1. wurtzite aluminium nitride (P63mc, No. 186), defect pair of substitutional zinc on the aluminum site and substitutional oxygen on the nitrogen site (Zn_Al–O_N), charge +1, spin 1/2, about Cs symmetry, nucleus: N with 4 Al at 1.88 to 1.90 Å, 2.96 Å from the atom with the most spin: r2SCAN on HSE06 geometries quadrupole coupling eQVzz/h of ¹⁴N 0.32 MHz, net spin on the atom (in its Voronoi cell) 0.047 electrons
2. cubic BN, copper at the boron position, charge 0, spin 1, about C2v symmetry, nucleus: N with 3 B at 1.49 to 1.53 Å and 1 Cu at 1.79 Å, 1.79 Å from the atom with the most spin, mean of 2 alike: r2SCAN on HSE06 geometries quadrupole coupling eQVzz/h of ¹⁴N -1.57 MHz, net spin on the atom (in its Voronoi cell) 0.132 electrons